Q: What does TPSS give for tetragonal Sr4Si3O10 in I4/mmm (remark: doubtful: it includes the strain energy of another functional's geometry)?
A: The ΔEf is -2.88 eV/atom.

Task: estimate the DFT (r2SCAN) result for monoclinic WVSiGe3 in C2.
Answer: ΔEf 0.01 eV/atom

Task: estimate the DFT-PBEsol result for Sn4Pb in P-3m1 (on the lattice of In4Pb).
Answer: electronic DOS in a window of about ±0.2 eV centered on the Fermi energy 0.518 states/eV per atom

Q: What does SCAN give for orthorhombic MgLaLuO4 in Aem2 (at a pressure of 2 GPa) (remark: doubtful)?
A: The orientationally averaged effective hole mass (harmonic average) is 1.859 m_0.

Q: What does r2SCAN-L give for antiperovskite Ti3AlN (+3.6% uniaxial deformation along [001]) (remark: doubtful)?
A: The elastic strain energy is 0.548 meV/atom.

Q: What does DFT (r2SCAN) give for tetragonal UCo5Si3 in P4/mmm (+2.25% isotropic strain within the (001) plane) (remark: doubtful)?
A: The volume per atom is 13.3 Å³ per atom.

Task: estimate the PET-OMat-S (machine-learned potential) result for tetragonal Sc2Ir11AuIn2 in I4/mmm (remark: without LO-TO splitting).
Answer: highest optical phonon frequency at Γ 261 cm-1

Q: What does DD-PBE0 give for InAl5P2As4 in P3m1?
A: The strong-absorption onset (α = 10 μm⁻¹) is 3.112 eV, the reflectivity at 589 nm is 27.74 %, the index of refraction at 589 nm is 3.225, the absorption index k at 589 nm is 0.045, the index of refraction at 193 nm is 1.667 and the absorption index k at 193 nm is 2.879.

Q: What does DFT (r2SCAN) give for monoclinic RhCo6 in C2/m (+1% isotropic strain within the (001) plane)?
A: The volume per atom is 11.6 Å³ per atom.

Task: estimate the DFT (r2SCAN) result for hexagonal trimanganese silicide (Mn3Si) in P6_3/mmc (↑↑↓ spin order).
Answer: net spin moment 0.60 μB/atom

Task: estimate the PET-OMat-S (machine-learned potential) result for Ni5GeAs in P4/mmm.
Answer: ΔEf -0.25 eV/atom

Task: estimate the HISS result for hexagonal NaNi2Ga in P6_3/mmc.
Answer: lowest zone-center optical phonon frequency (negative if imaginary) 31.26 cm-1

Task: estimate the DFT-PBEsol result for tetragonal Mn7Pd9 in I4/mmm (-1.2% isotropic strain within the (110) plane) (remark: not the ground state).
Answer: strain perpendicular to the (110) plane 1.353 %

Task: estimate the r2SCAN+rVV10 result for orthorhombic SnAsSe in Pnna (same cell size and shape as GeAsSe).
Answer: calculated band gap 1.34 eV

Q: What does rVV10 give for orthorhombic V2SSe3 in Pmm2?
A: The ΔEf is -0.73 eV/atom.

Q: What does DFT (r2SCAN) give for orthorhombic plutonium monosilicide (PuSi) in Pnma?
A: The electronic DOS in a window of about ±0.4 eV centered on the Fermi energy is 1.155 states/eV per atom, the electron spin polarization in an energy window around EF is 73.16 % and the highest spin magnetic moment among all atomic sites is 5.087 μB.

Q: What does DFT-PBEsol give for trigonal InPbIO6 in P312?
A: The orientationally averaged effective hole mass (harmonic average) is 0.645 m_0, the G_VRH is 36.22 GPa, the Hill-averaged Young's modulus is 96.02 GPa, the single-crystal elastic constant C11 is 186.9 GPa and the single-crystal elastic constant C12 is 109.7 GPa.

Q: What does MACE-MPA-0 (machine-learned potential) give for monoclinic Ga2Ge2O7 in C2/c?
A: The Debye temperature from elastic wave velocities is 454.1 K.

Q: What does evGW0@r2SCAN give for rhombohedral Ba2BiBr in R-3m (same cell size and shape as Ba2BiI)?
A: The calculated lowest direct band-gap energy E_dir is 1.876 eV.

Q: What does PET-OMat-S (machine-learned potential) give for rhombohedral GaBP2 in R3m?
A: The lowest zone-center optical phonon frequency (negative if imaginary) is 68.84 cm-1.

Task: estimate the hybrid DFT (HSE06) result for SrMnNiAs2 in I-4m2 (remark: doubtful: it includes the strain energy of another functional's geometry).
Answer: ΔEf -0.70 eV/atom

Task: estimate the PET-OMat-S (machine-learned potential) result for trigonal FeCu3C6N6 in P-31m (-0.5% isotropic strain within the (11-20) plane).
Answer: elastic strain energy 0.142 meV/atom and average of the two in-plane principal stresses (tension taken as positive) -0.250 GPa

Q: What does PET-OMAD-S (machine-learned potential) give for cubic Mo6SnPb in Pm-3 (-1.5% isotropic strain within the (001) plane)?
A: The elastic strain energy is 11.43 meV/atom and the average of the two in-plane principal stresses (tension taken as positive) is -7.588 GPa.

Q: What does LAK give for tetragonal RuCuC5N6O in I4mm (remark: doubtful)?
A: The orientationally averaged effective hole mass (harmonic average) is 4.205 m_0.

Q: What does rev-vdW-DF2 give for V3ZrS3Se5 in Cm?
A: The volume per atom is 19.9 Å³ per atom.

Task: estimate the DFT (r2SCAN) result for Sr2Cu2GaGe3 in Amm2.
Answer: volume per atom 20.7 Å³ per atom

Q: What does hybrid DFT (HSE06) give for monoclinic SrCaPd2Al4Si2 in C2 (-2.4% isotropic strain within the (100) plane)?
A: The electronic DOS in a window of about ±0.2 eV centered on the Fermi energy is 0.218 states/eV per atom and the average of the two in-plane principal stresses (tension taken as positive) is -4.000 GPa.

Q: What does r2SCAN+D3(BJ) give for trigonal W3S5Se in P3m1?
A: The electron effective mass m* is 0.43 m_0.

Task: estimate the DFT (r2SCAN) result for monoclinic B6As5Sb in Cm (remark: doubtful).
Answer: electron effective mass m* 0.29 m_0

Q: What does OFR2 give for rhombohedral Fe8Al3 in R-3m (ferromagnetic configuration)?
A: The electronic DOS in a window of about ±0.4 eV centered on the Fermi energy is 0.714 states/eV per atom, the electron spin polarization in an energy window around EF is -29.35 % and the highest spin magnetic moment among all atomic sites is 2.384 μB.

Task: estimate the DFT-PBEsol result for MnN2Se2 in P-3m1 (+3% biaxial strain in the (0001) plane).
Answer: highest spin magnetic moment among all atomic sites 3.108 μB

Task: estimate the hybrid DFT (HSE06) result for CaZnTeSO8 in P3m1.
Answer: calculated lowest direct band-gap energy E_dir 4.294 eV